amorphous HfO2 with 6.7×10¹⁴ OH/cm², reaction [C6H5N]H* + Y(MeCp)3 → [C6H5N]Y(MeCp)2* + MeCpH (Y(MeCp)3 = tris(methylcyclopentadienyl)yttrium) at a full inhibitor layer of aniline (bound by aniline + OH* → C6H6N* + H2O; 4.2 per nm²), less one molecule per cell,, 1.19 nm² supercell by HSE06-D3(BJ)//r²SCAN+rVV10 (remark: not checked against measurements; one patch of a glass that a learned potential made) -> ΔE, separated reactants → adsorbed products 0.46 eV
bare TiN(100), reaction [C2H5S]* + Ru(EtCp)2 → EtCp* + [C2H5S]Ru(EtCp) (Ru(EtCp)2 = bis(ethylcyclopentadienyl)ruthenium) at a full inhibitor layer of ethanethiol (bound by EtSH → C2H5S* + ½ H2; 5.0 per nm²), less one molecule per cell,, 1.78 nm² cell by r²SCAN+rVV10 (remark: not checked against measurements) -> ΔE, separated reactants → separated products 2.72 eV
amorphous SiO2 with 4.1 OH per nm², reaction C10H23OSi* + H* → C10H24OSi at a full inhibitor layer of (dimethylamino)dimethyl(octyl)silane (bound by SiMe2(nOct)(NMe2) + H* → SiC10H23* + C2H7N; 2.8 per nm²), 1.45 nm² cell by optB88-vdW//r²SCAN+rVV10 (remark: r2SCAN+rVV10 missed its lab check on layers' densities and losses; one patch of a glass that a learned potential made; the slab has a lower form) -> ΔE_rxn to the adsorbed products 1.68 eV, energy change of reaction, with the gaseous product released from the surface 3.30 eV, gaseous product desorption energy 1.62 eV
bare Cu(111), reaction HfCp(NMe2)3 → C11H22HfN3* + H* (by C-H scission; HfCp(NMe2)3 = (cyclopentadienyl)tris(dimethylamido)hafnium) at a full inhibitor layer of isopropanol (bound by iPrOH → C3H7O* + ½ H2; 3.4 per nm²), 1.48 nm² cell by optB88-vdW//r²SCAN+rVV10 (remark: not checked against measurements; a product has no bond to the surface, and might desorb; the inhibitors move aside, over an unknown barrier) -> ΔE, separated reactants → adsorbed products 0.27 eV
bare Ru(0001), reaction C7H18NSi* → CH2* + C6H16NSi* at a full inhibitor layer of (diethylamino)trimethylsilane (bound by SiMe3(NEt2) → SiC7H18N* + ½ H2; 1.9 per nm²), 1.57 nm² cell by rev-vdW-DF2//r²SCAN+rVV10 (remark: r2SCAN+rVV10 missed its lab check on layers' densities and losses; the products may lie far above their lowest places) -> ΔE_rxn to the adsorbed products -0.13 eV